ZrGeO4 (C2/c), Sc substituting for Zr, 1 in 4 by PBE0 (remark: doubtful: a hybrid seldom loses a moment, so this one has probably kept a false state from its start) -> theoretical largest energy gap near the Fermi level 5.776 eV, theoretical gap between the highest occupied and lowest unoccupied levels 0.000 eV, net spin magnetisation per cell 0.000 μB, highest spin moment of any atom 0.000 μB
MoTiW2Te8 (P3m1), arsenic substituting for tellurium (site 8 of 8), 1 in 24 by LDA -> average DOS within approximately ±0.4 eV of the Fermi level 0.373 states/eV per atom
Ni2Pt3Co (C2/m), (100) surface, 12.9 Å film by PBEsol+SOC -> magnetic moment per atom 0.71 μB/atom
PtNiGa (C2/m), (110) surface, 10.2 Å film by r²SCAN -> average nearest-neighbor distance 2.486 angstrom, distance between the top and bottom atomic planes of the slab 9.097 angstrom, minimum interatomic distance 2.450 angstrom
Zn4Au2Mg3 (C2/m), (010) surface, 4.3 Å film by PBEsol -> theoretical E_gap 0.00 eV
Sc2Se2Te (Immm), bismuth substituting for tellurium, 1 in 9 by r²SCAN -> ΔE_sub 2.07 eV
InLa7 (Fm-3m), gallium substituting for indium, 1 in 4 by LDA (remark: doubtful: it includes the strain energy of another functional's geometry) -> ΔE_sub 0.43 eV
CsNaMgO2 (C2/c), (001) surface, 9.7 Å film by r²SCAN+rVV10 -> electron affinity 1.32 eV
UCoAl (P-62m) by PBEsol+SOC (remark: doubtful: the run may have ended in a false, metastable or unconverged electronic or spin state) -> magnetic moment per atom 0.00 μB/atom
Co3Si (P63/mmc), As substituting for Co, 1 in 18 by LDA (remark: doubtful: it includes the strain energy of another functional's geometry) -> ΔE_sub 0.59 eV
Al3PtCa2 (R-3m), neutral carbon in an interstitial position, 24-atom cell by r²SCAN -> average DOS within approximately ±0.4 eV of the Fermi level 0.407 states/eV per atom
Al7Ru4Sb (P-1), close pair by r²SCAN -> minimum Sb–Sb separation 2.920 angstrom
MgY2HfO6 (R3), neutral Y-on-Hf antisite, 40-atom cell by r²SCAN+D3(BJ)-ATM -> theoretical largest energy gap near the Fermi level 5.310 eV, theoretical gap between the highest occupied and lowest unoccupied levels 0.000 eV
Cu5Pt4 (I4/mmm), (100) surface, 15.8 Å film by HISS -> theoretical E_gap 0.00 eV
Ga2SeS (Pm), sheet, 2 layers by TASK -> theoretical E_gap 2.85 eV
SnPdY (P31m), neutral palladium on the yttrium site, 27-atom cell, from the pure elements by HSE06 (remark: doubtful: it includes the strain energy of another functional's geometry) -> ΔE_f 2.55 eV
PtCs2Cl4 (P4/mmm), copper substituting for platinum, 1 in 4 by HSE06 -> theoretical largest energy gap near the Fermi level 2.535 eV, theoretical gap between the highest occupied and lowest unoccupied levels 2.535 eV, net spin magnetisation per cell 1 μB, highest spin moment of any atom 0.625 μB
In2AgNaTe4 (I-42m), (100) surface, 6.4 Å film by r²SCAN -> theoretical E_gap 0.94 eV
IrPt4Pd3 (I4/mmm), (100) surface, 3.9 Å film by PBEsol -> vacuum work function 5.56 eV
ordered Cd0.125Hg0.375Zn0.5S (P3m1), neutral mercury vacancy (site 1 of 3), 48-atom cell, from the pure elements by PET-OMat-S (machine-learned potential) -> ΔE_f 1.80 eV
PdLaMgSi2 (I-4m2), tin substituting for silicon, 1 in 10 by HSEsol -> average DOS within approximately ±0.4 eV of the Fermi level 0.206 states/eV per atom
delafossite InCuO2 by optPBE-vdW -> theoretical E_gap 0.28 eV
Sn3TaS8 (C2/m), two-dimensional crystal, 1 layer by HSE06+D3(BJ) -> vacuum work function 5.55 eV
CuGe4 (P3121) by LDA (remark: doubtful: it includes the strain energy of another functional's geometry) -> heat of formation 0.23 eV atom⁻¹